## Nb2 S1 Se2 Sn2 Te5 (space group Cm)
r²SCAN-L results
remark: doubtful: it includes the strain energy of another functional's geometry
formation energy referenced to the Pm phases of NbSnS<sub>3</sub>Se and NbSnTe<sub>3</sub>Se: 8.701 meV per atom

## NbSnTeS2Se (space group Cm)
rVV10 results
remark: doubtful: the cell and its end members may not have kept one structure
formation energy referenced to the Pm phases of NbSnS<sub>3</sub>Se and NbSnTe<sub>3</sub>Se: 25.29 meV per atom

## Nb1 S1 Se1 Sn1 Te2 (space group Pm)
LAK results
remark: doubtful: it includes the strain energy of another functional's geometry
formation energy referenced to the Pm phases of NbSnS<sub>3</sub>Se and NbSnTe<sub>3</sub>Se: 3.381 meV per atom